First-principles data

Crystal, Symmetry, Theory, Result
La2Ru3Si, "R-3m, no. 166", DFT-r2SCAN, lanthanum 5d occupation number per atom 2.3; DOS-weighted average of E − EF over occupied La 5d states -2.45 eV; lanthanum 4f occupation number per atom 0.3; DOS-weighted average of E − EF over occupied La 4f states -1.48 eV; ruthenium 4d occupation number per atom 7.4; DOS-weighted average of E − EF over occupied Ru 4d states -1.88 eV
KPtUS3, "Cmcm, no. 63", DFT-r2SCAN, average Bader charge of K 0.84 e; average Bader charge of Pt -0.17 e; average Bader charge of U 2.04 e; average Bader charge of S -0.90 e